Simulation summary

clean anatase TiO2(101) surface, surface Ti atom (bonded to H and 5 O; 0.7 Å below the adsorbate-free surface's top heavy atom) beside the adsorbed product of the step SiH3* → SiH2* + H* (earlier: SiH3(NiPr2) dissociates at its bond to NiPr2), surface coverage 0.86 nm⁻² by r2SCAN ΔSCF on r2SCAN+rVV10 geometries (remark: its lab check passed, but had no case like this; the product may have lower forms; less sure, as electrons probably drifted into a level that the hole pulls down; less sure for a transition metal in a compound) -> binding energy offset of the titanium 2p3/2 photoemission peak from the substrate's own peak -0.73 eV, final-state component of the Ti 2p3/2 CLS (referenced to the substrate line) 0.00 eV